Calculated properties

Within RPBE on rescaled r2SCAN geometries, an isolated [111] nanowire with a diameter of 0.86 nm, made of Mo (Im-3m, cubic) (10-atom repeat unit) (remark: this method missed its lab check on elements' work functions) is found to have a work function Φ of 3.88 eV.
an adlayer of NH on Si-terminated TiSi(210) (axes b < c < a) (0.97 nm² cell) was studied in rev-vdW-DF2, where its Φ at 1.0 adsorbates per nm² equals 4.30 eV, its adsorbate Bader charge, averaged over the adlayer, at 1.0 adsorbates/nm² equals -1.32 e, its Φ at 4.1 adsorbates per nm² equals 3.48 eV, its adsorbate Bader charge, averaged over the adlayer, at 4.1 adsorbates/nm² equals -1.33 e, its Φ at 6.2 adsorbates per nm² equals 3.10 eV and its adsorbate Bader charge, averaged over the adlayer, at 6.2 adsorbates/nm² equals -1.35 e.